Relaxed structures from a DFT study of interstitial Ar at the perfect 60° dislocation in Si (Fd-3m)

They can include metastable forms and reference structures, such as a clean host or a free molecule. Learned potentials proposed many of the starting structures, and made any amorphous part.

The defect in the dipole's cell (ArSi576, charge -2), relaxed in r2SCAN:
577
Lattice="18.2425 -18.9558 -1.0481 21.6862 18.9558 0.6063 0 0 15.3992" pbc="T T T"
Si 23.79 -0.407 -0.159
Si 17.623 -2.763 -0.062
Si 25.909 0.464 -0.11
Si 19.853 -16.202 0.007
Si 22.126 -15.394 0.02
Si 15.474 -3.6 0.004
Si 22.103 -3.561 -0.031
Si 24.309 -2.74 -0.008
Si 15.518 -15.444 0.063
Si 15.66 -13.092 0.132
Si 22.291 -13.029 0.07
Si 17.863 -12.254 0.086
Si 24.558 -12.264 0.111
Si 17.9 -9.895 0.105
Si 24.602 -9.872 0.109
Si 20.109 -9.085 0.081
Si 13.5 -6.838 0.143
Si 20.051 -6.723 0.05
Si 26.847 -6.65 0.124
Si 15.641 -5.953 0.085
Si 22.261 -5.926 0.05
Si 29.098 -3.31 0.144
Si 11.29 -3.181 0.14
Si 13.548 -9.156 0.173
Si 26.855 -9.074 0.169
Si 29.098 -5.764 0.19
Si 11.348 -9.887 0.34
Si 31.545 -2.637 0.343
Si 10.885 -0.932 0.325
Si 32.255 -0.33 0.429
Si 9.123 -6.143 0.48
Si 38.824 -0.438 0.511
Si 34.533 0.385 0.511
Si 6.906 -6.781 0.601
Si 9.133 -3.856 0.586
Si 34.985 2.72 0.724
Si 4.971 -2.738 0.752
Si 30.814 3.838 0.893
Si 33.04 6.761 0.877
Si 5.427 -0.404 0.964
Si 7.701 0.315 1.032
Si 1.156 0.416 0.971
Si 30.822 6.125 0.999
Si 8.404 2.622 1.131
Si 28.597 9.868 1.137
Si 29.059 0.93 1.225
Si 10.841 3.289 1.339
Si 10.845 5.742 1.295
Si 26.438 6.825 1.336
Si 13.089 9.051 1.316
Si 26.395 9.142 1.306
Si 24.289 13.072 1.345
Si 28.653 3.181 1.358
Si 17.676 5.907 1.431
Si 24.293 5.946 1.4
Si 13.095 6.628 1.359
Si 19.887 6.706 1.43
Si 19.833 9.067 1.398
Si 15.341 9.852 1.372
Si 22.042 9.878 1.374
Si 15.388 12.244 1.368
Si 22.084 12.236 1.391
Si 17.657 13.009 1.409
Si 24.438 15.424 1.414
Si 15.622 2.722 1.494
Si 22.307 2.749 1.546
Si 17.829 3.543 1.514
Si 24.454 3.596 1.488
Si 17.833 15.373 1.46
Si 20.108 16.183 1.473
Si 13.971 -0.46 1.671
Si 20.521 -0.415 1.735
Si 16.109 0.385 1.661
Si 27.186 -0.287 1.791
Si 22.692 0.405 1.751
Si 18.788 -15.399 1.943
Si 18.753 -3.57 1.88
Si 25.547 -3.495 1.947
Si 14.37 -2.811 1.923
Si 20.936 -2.761 1.871
Si 16.559 -16.251 1.966
Si 18.953 -13.041 2
Si 21.186 -12.232 1.995
Si 21.231 -9.867 2.006
Si 16.804 -9.101 2.035
Si 23.466 -9.076 2.023
Si 16.739 -6.748 2.011
Si 23.425 -6.697 1.987
Si 18.923 -5.93 1.967
Si 25.659 -5.881 2.025
Si 12.357 -3.909 2.044
Si 27.79 -2.607 2.007
Si 14.597 -12.271 2.065
Si 14.621 -9.933 2.093
Si 27.979 -9.923 2.112
Si 30.232 -6.627 2.137
Si 12.434 -6.192 2.12
Si 32.517 -5.89 2.24
Si 10.241 -9.165 2.304
Si 32.644 -3.506 2.274
Si 34.986 -2.772 2.342
Si 31.211 0.705 2.262
Si 10.227 -6.864 2.365
Si 35.534 -0.449 2.428
Si 37.794 0.372 2.45
Si 5.856 -5.956 2.55
Si 8.113 -2.948 2.547
Si 5.923 -3.627 2.646
Si 33.989 3.602 2.667
Si 10.839 -0.9 2.771
Si 31.781 2.934 2.756
Si 34.076 5.935 2.772
Si 2.201 -0.398 2.894
Si 4.477 0.415 2.934
Si 8.561 -0.664 2.953
Si 4.97 2.747 2.992
Si 29.724 6.83 2.973
Si 29.7 9.133 3.034
Si 7.307 3.471 3.058
Si 7.43 5.86 3.092
Si 27.55 6.066 3.246
Si 9.713 6.6 3.197
Si 11.964 9.898 3.221
Si 25.305 9.942 3.226
Si 12.148 2.622 3.32
Si 14.286 5.87 3.305
Si 16.52 6.684 3.343
Si 23.187 6.736 3.322
Si 16.479 9.062 3.306
Si 23.132 9.088 3.294
Si 18.716 9.851 3.323
Si 18.765 12.216 3.331
Si 25.334 12.269 3.257
Si 21.001 13.024 3.328
Si 25.563 2.804 3.424
Si 14.395 3.489 3.383
Si 27.645 3.746 3.376
Si 21.006 5.916 3.363
Si 21.179 15.382 3.386
Si 23.415 16.225 3.369
Si 12.684 0.302 3.498
Si 18.991 2.747 3.463
Si 21.173 3.558 3.45
Si 17.212 -0.426 3.632
Si 19.373 0.399 3.629
Si 23.918 -0.389 3.689
Si 26.084 0.491 3.702
Si 15.483 -3.605 3.849
Si 22.109 -3.554 3.816
Si 17.629 -2.769 3.795
Si 24.325 -2.737 3.841
Si 19.855 -16.199 3.856
Si 15.503 -15.443 3.897
Si 22.125 -15.385 3.868
Si 22.291 -13.023 3.918
Si 17.862 -12.254 3.933
Si 20.11 -9.083 3.929
Si 20.054 -6.719 3.896
Si 15.64 -5.959 3.94
Si 22.266 -5.92 3.897
Si 11.213 -3 3.854
Si 15.655 -13.087 3.969
Si 24.558 -12.259 3.957
Si 17.9 -9.894 3.953
Si 24.603 -9.869 3.956
Si 26.855 -9.073 4.016
Si 13.512 -6.877 4.047
Si 26.846 -6.649 3.971
Si 29.094 -5.764 4.032
Si 29.089 -3.312 3.983
Si 13.552 -9.187 4.052
Si 11.345 -9.909 4.195
Si 31.517 -2.645 4.181
Si 32.104 -0.315 4.189
Si 9.132 -6.096 4.318
Si 34.446 0.395 4.317
Si 6.915 -6.75 4.443
Si 9.126 -3.796 4.411
Si 38.837 -0.446 4.355
Si 4.997 -2.74 4.62
Si 34.961 2.721 4.556
Si 33.032 6.737 4.734
Si 1.145 0.424 4.81
Si 30.825 3.787 4.762
Si 5.53 -0.417 4.857
Si 30.815 6.085 4.858
Si 7.872 0.293 4.971
Si 8.436 2.628 4.992
Si 28.599 9.896 4.982
Si 10.85 5.746 5.149
Si 26.425 6.868 5.136
Si 26.391 9.177 5.129
Si 10.855 3.296 5.198
Si 24.296 5.95 5.24
Si 13.098 6.631 5.21
Si 13.089 9.053 5.164
Si 15.341 9.85 5.222
Si 22.043 9.879 5.228
Si 15.389 12.239 5.219
Si 22.086 12.238 5.245
Si 24.295 13.068 5.209
Si 15.61 2.722 5.342
Si 28.731 3.005 5.314
Si 24.448 3.597 5.331
Si 17.673 5.904 5.284
Si 19.885 6.703 5.285
Si 19.833 9.067 5.251
Si 17.657 13.003 5.258
Si 17.833 15.365 5.306
Si 24.455 15.423 5.279
Si 20.105 16.179 5.318
Si 22.303 2.755 5.387
Si 17.825 3.537 5.366
Si 13.836 -0.505 5.495
Si 16.002 0.373 5.498
Si 20.545 -0.415 5.559
Si 22.707 0.41 5.555
Si 18.757 -3.573 5.732
Si 20.939 -2.762 5.718
Si 27.245 -0.317 5.677
Si 16.549 -16.245 5.805
Si 18.782 -15.402 5.79
Si 18.95 -13.043 5.849
Si 21.184 -12.235 5.846
Si 23.422 -6.702 5.837
Si 18.931 -5.931 5.817
Si 12.285 -3.741 5.808
Si 25.544 -3.506 5.798
Si 14.372 -2.814 5.761
Si 14.614 -12.286 5.92
Si 21.228 -9.869 5.855
Si 16.809 -9.1 5.885
Si 23.464 -9.081 5.873
Si 16.748 -6.745 5.861
Si 12.386 -6.067 5.937
Si 25.656 -5.889 5.876
Si 27.791 -2.637 5.858
Si 14.638 -9.958 5.953
Si 27.98 -9.918 5.961
Si 30.232 -6.621 5.983
Si 10.245 -9.148 6.144
Si 32.517 -5.882 6.084
Si 32.647 -3.494 6.114
Si 10.219 -6.844 6.204
Si 34.99 -2.767 6.182
Si 35.519 -0.44 6.227
Si 31.393 0.651 6.184
Si 37.79 0.376 6.273
Si 29.106 0.892 6.348
Si 5.873 -5.953 6.407
Si 8.174 -2.949 6.422
Si 5.966 -3.62 6.512
Si 34.029 3.608 6.528
Si 31.836 2.932 6.624
Si 34.092 5.938 6.626
Si 2.175 -0.393 6.723
Si 4.433 0.429 6.743
Si 4.968 2.753 6.833
Si 29.715 6.852 6.81
Si 8.761 -0.723 6.913
Si 7.306 3.487 6.898
Si 7.429 5.871 6.937
Si 29.703 9.152 6.873
Si 9.713 6.607 7.045
Si 27.586 3.895 7.136
Si 27.508 6.177 7.058
Si 23.139 9.086 7.146
Si 11.965 9.903 7.068
Si 25.323 9.915 7.09
Si 25.352 12.253 7.116
Si 12.15 2.591 7.179
Si 14.391 3.479 7.236
Si 14.282 5.863 7.157
Si 21.015 5.913 7.214
Si 16.515 6.68 7.195
Si 23.199 6.733 7.172
Si 16.477 9.057 7.156
Si 18.712 9.849 7.174
Si 18.761 12.214 7.183
Si 20.995 13.023 7.178
Si 21.169 15.38 7.232
Si 23.398 16.231 7.21
Si 18.996 2.745 7.312
Si 25.565 2.808 7.252
Si 21.18 3.554 7.302
Si 17.215 -0.421 7.445
Si 12.746 0.275 7.424
Si 23.819 -0.401 7.518
Si 19.391 0.398 7.454
Si 25.952 0.459 7.49
Si 17.623 -2.763 7.638
Si 19.852 -16.202 7.705
Si 22.126 -15.394 7.718
Si 20.052 -6.722 7.749
Si 22.263 -5.925 7.748
Si 15.474 -3.6 7.704
Si 22.102 -3.56 7.664
Si 24.309 -2.739 7.682
Si 15.522 -15.442 7.758
Si 15.662 -13.09 7.83
Si 22.291 -13.029 7.769
Si 17.865 -12.253 7.784
Si 24.558 -12.264 7.81
Si 17.901 -9.894 7.804
Si 24.602 -9.872 7.807
Si 20.11 -9.084 7.78
Si 13.5 -6.837 7.842
Si 26.848 -6.65 7.822
Si 15.642 -5.953 7.784
Si 29.1 -3.311 7.836
Si 11.29 -3.182 7.84
Si 13.548 -9.156 7.872
Si 26.855 -9.074 7.867
Si 29.1 -5.764 7.884
Si 11.348 -9.888 8.039
Si 31.552 -2.642 8.04
Si 10.884 -0.933 8.027
Si 32.309 -0.347 8.067
Si 9.123 -6.143 8.181
Si 38.822 -0.438 8.204
Si 34.57 0.383 8.19
Si 6.906 -6.782 8.303
Si 9.133 -3.856 8.287
Si 34.99 2.721 8.417
Si 4.97 -2.738 8.453
Si 30.808 3.845 8.581
Si 33.041 6.761 8.575
Si 5.426 -0.404 8.665
Si 7.7 0.315 8.733
Si 1.155 0.417 8.667
Si 30.821 6.13 8.693
Si 29.095 0.912 8.757
Si 8.403 2.622 8.83
Si 28.598 9.866 8.84
Si 28.657 3.148 9.032
Si 10.84 3.289 9.039
Si 10.844 5.742 8.994
Si 26.445 6.813 9.04
Si 13.088 9.053 9.012
Si 26.398 9.133 9.009
Si 24.288 13.073 9.048
Si 17.676 5.907 9.131
Si 24.299 5.937 9.096
Si 13.094 6.63 9.057
Si 19.888 6.705 9.131
Si 19.833 9.067 9.099
Si 15.341 9.851 9.07
Si 22.043 9.877 9.076
Si 15.388 12.242 9.065
Si 22.084 12.236 9.092
Si 17.656 13.01 9.108
Si 24.437 15.425 9.115
Si 15.622 2.722 9.194
Si 22.312 2.747 9.242
Si 17.83 3.543 9.215
Si 24.463 3.585 9.177
Si 17.833 15.374 9.155
Si 20.108 16.184 9.169
Si 13.971 -0.461 9.371
Si 20.535 -0.414 9.426
Si 27.182 -0.276 9.41
Si 16.11 0.384 9.362
Si 22.71 0.404 9.434
Si 18.787 -15.399 9.642
Si 18.755 -3.569 9.579
Si 25.532 -3.506 9.637
Si 14.37 -2.812 9.623
Si 20.939 -2.761 9.569
Si 16.559 -16.249 9.664
Si 18.952 -13.041 9.699
Si 21.185 -12.234 9.695
Si 21.229 -9.869 9.705
Si 16.806 -9.099 9.734
Si 23.464 -9.08 9.722
Si 16.741 -6.746 9.71
Si 23.422 -6.702 9.685
Si 18.924 -5.928 9.666
Si 25.655 -5.889 9.723
Si 12.357 -3.911 9.744
Si 27.766 -2.631 9.684
Si 14.602 -12.266 9.764
Si 14.624 -9.93 9.793
Si 27.978 -9.924 9.81
Si 30.232 -6.632 9.834
Si 12.433 -6.194 9.82
Si 32.518 -5.894 9.937
Si 31.316 0.743 9.858
Si 10.24 -9.17 10.003
Si 32.656 -3.511 9.97
Si 34.993 -2.772 10.04
Si 10.227 -6.868 10.065
Si 35.541 -0.448 10.126
Si 37.798 0.372 10.146
Si 8.113 -2.948 10.247
Si 5.856 -5.957 10.251
Si 5.922 -3.628 10.346
Si 31.795 2.959 10.441
Si 34.004 3.612 10.363
Si 10.838 -0.901 10.473
Si 34.083 5.941 10.47
Si 2.194 -0.396 10.595
Si 4.472 0.416 10.634
Si 8.56 -0.664 10.654
Si 4.968 2.748 10.691
Si 29.724 6.818 10.674
Si 29.7 9.124 10.735
Si 7.305 3.471 10.757
Si 7.429 5.86 10.791
Si 27.561 6.027 10.942
Si 9.713 6.6 10.896
Si 11.964 9.895 10.918
Si 25.307 9.937 10.926
Si 12.148 2.622 11.02
Si 14.285 5.872 11.004
Si 16.519 6.685 11.043
Si 23.192 6.727 11.02
Si 16.479 9.063 11.006
Si 23.134 9.082 10.994
Si 18.715 9.852 11.023
Si 18.764 12.218 11.031
Si 25.334 12.265 10.958
Si 21 13.026 11.028
Si 25.558 2.791 11.12
Si 14.395 3.489 11.082
Si 21.177 3.555 11.148
Si 27.658 3.694 11.076
Si 21.008 5.913 11.062
Si 21.176 15.384 11.085
Si 23.413 16.227 11.068
Si 12.684 0.302 11.198
Si 18.994 2.745 11.161
Si 17.219 -0.426 11.329
Si 19.383 0.398 11.323
Si 23.918 -0.392 11.381
Si 26.08 0.482 11.394
Si 15.484 -3.606 11.549
Si 22.109 -3.556 11.515
Si 17.631 -2.769 11.494
Si 24.323 -2.741 11.538
Ar 29.222 -0.376 11.54
Si 19.851 -16.199 11.557
Si 15.508 -15.438 11.599
Si 22.122 -15.386 11.568
Si 22.288 -13.025 11.618
Si 17.864 -12.253 11.633
Si 20.11 -9.084 11.628
Si 20.053 -6.72 11.596
Si 15.64 -5.961 11.64
Si 22.266 -5.922 11.597
Si 11.212 -3.002 11.554
Si 15.657 -13.084 11.67
Si 24.555 -12.263 11.657
Si 17.9 -9.893 11.653
Si 24.598 -9.875 11.656
Si 26.849 -9.082 11.716
Si 13.512 -6.879 11.747
Si 26.834 -6.664 11.673
Si 29.086 -5.804 11.739
Si 29.073 -3.38 11.688
Si 13.55 -9.191 11.751
Si 11.342 -9.916 11.895
Si 31.541 -2.657 11.878
Si 32.164 -0.286 11.87
Si 9.132 -6.098 12.017
Si 34.478 0.407 12.029
Si 6.916 -6.755 12.143
Si 9.125 -3.798 12.111
Si 38.827 -0.443 12.061
Si 4.996 -2.739 12.319
Si 34.967 2.733 12.259
Si 33.029 6.728 12.434
Si 1.139 0.424 12.513
Si 30.816 3.759 12.468
Si 5.528 -0.416 12.556
Si 30.812 6.063 12.558
Si 7.871 0.294 12.671
Si 8.435 2.628 12.691
Si 28.601 9.89 12.682
Si 10.85 5.746 12.849
Si 26.433 6.849 12.829
Si 26.395 9.163 12.825
Si 10.855 3.296 12.897
Si 24.3 5.942 12.941
Si 13.097 6.631 12.909
Si 13.089 9.054 12.865
Si 19.833 9.066 12.95
Si 15.341 9.851 12.923
Si 22.043 9.877 12.925
Si 15.389 12.24 12.92
Si 22.086 12.237 12.944
Si 24.294 13.069 12.907
Si 15.611 2.722 13.04
Si 28.727 2.963 13.046
Si 24.451 3.588 13.034
Si 17.673 5.903 12.982
Si 19.886 6.702 12.983
Si 17.656 13.005 12.959
Si 17.833 15.367 13.008
Si 24.453 15.424 12.978
Si 20.104 16.181 13.019
Si 22.304 2.752 13.088
Si 17.827 3.537 13.065
Si 13.839 -0.505 13.193
Si 16.006 0.373 13.196
Si 20.549 -0.415 13.259
Si 22.713 0.409 13.255
Si 18.759 -3.573 13.432
Si 20.942 -2.763 13.419
Si 16.546 -16.245 13.509
Si 18.781 -15.403 13.492
Si 21.182 -12.237 13.546
Si 23.418 -6.705 13.537
Si 18.931 -5.931 13.517
Si 12.285 -3.743 13.507
Si 25.536 -3.511 13.502
Si 14.372 -2.815 13.46
Si 27.174 -0.3 13.495
Si 18.948 -13.044 13.55
Si 14.613 -12.286 13.621
Si 21.226 -9.871 13.556
Si 16.809 -9.1 13.585
Si 23.462 -9.083 13.573
Si 16.748 -6.745 13.561
Si 12.385 -6.068 13.636
Si 25.651 -5.894 13.578
Si 27.776 -2.642 13.577
Si 14.638 -9.959 13.653
Si 27.979 -9.92 13.662
Si 30.233 -6.63 13.692
Si 10.244 -9.151 13.843
Si 32.517 -5.88 13.786
Si 32.654 -3.491 13.82
Si 10.218 -6.846 13.903
Si 34.993 -2.766 13.888
Si 31.376 0.643 13.911
Si 35.509 -0.437 13.952
Si 37.782 0.376 13.987
Si 5.873 -5.953 14.105
Si 8.174 -2.949 14.12
Si 5.966 -3.62 14.21
Si 29.081 0.882 14.219
Si 34.026 3.608 14.233
Si 31.835 2.922 14.334
Si 34.091 5.937 14.328
Si 2.173 -0.392 14.424
Si 4.432 0.429 14.443
Si 4.968 2.753 14.533
Si 29.717 6.84 14.511
Si 8.762 -0.723 14.611
Si 7.305 3.487 14.598
Si 7.428 5.87 14.637
Si 29.703 9.143 14.573
Si 9.713 6.606 14.745
Si 27.581 3.889 14.846
Si 27.508 6.172 14.761
Si 23.139 9.085 14.843
Si 11.966 9.897 14.773
Si 25.324 9.913 14.782
Si 25.352 12.252 14.811
Si 12.151 2.591 14.878
Si 14.391 3.479 14.935
Si 14.282 5.864 14.856
Si 21.015 5.913 14.913
Si 16.515 6.68 14.894
Si 23.199 6.732 14.869
Si 16.477 9.058 14.856
Si 18.712 9.849 14.873
Si 18.761 12.214 14.882
Si 20.995 13.023 14.877
Si 21.168 15.381 14.933
Si 23.398 16.231 14.91
Si 18.996 2.745 15.011
Si 25.556 2.809 14.973
Si 21.18 3.553 15.002
Si 17.216 -0.421 15.144
Si 12.747 0.275 15.122
Si 19.392 0.398 15.154
